Simulation summary

With DFT (r2SCAN), we obtain for Nb4Ta3Mo2 (P-3m1) (under an applied pressure of 4 GPa) a change in volume of -1.885 %.
With HSE06+D3, we obtain for CO2 (Pnma) a calculated smallest direct gap of 8.437 eV.
With rVV10, we obtain for HfMn2Ga5 (I4/mmm) (ferromagnetic configuration) a magnetic moment of 0.60 μB per atom.
Calculations on RaSrCaFeS6 (F-43m) with r2SCAN+rVV10 yield a volume of 23.6 Å³ per atom.
With MACE-MPA-0 (machine-learned potential), we obtain for Mn3Ag4In (I4/mmm) (remark: not the ground state) an elastic constant C44 of 50.79 GPa, a Poisson's ratio (Hill average) of 0.393, a longitudinal speed of sound in a polycrystal of 3.434 km/s, a transverse speed of sound in a polycrystal of 1.440 km/s and an elastic Debye temperature of 186.8 K.
With DFT (LDA), we obtain for an isolated sheet of Ga4TeSeS2 (+0.75% uniaxial strain along the shortest lattice vector) (remark: doubtful) an electron affinity of 4.27 eV.
With DFT (r2SCAN), we obtain for Sr4Ni3P (Pmm2) an elastic Debye temperature of 235.2 K.
With DFT (r2SCAN), we obtain for cubic KTaO3 (biaxially strained by +2% in the (110) plane) (remark: doubtful) a hole mass (harmonic mean over directions) of 1.505 m_e.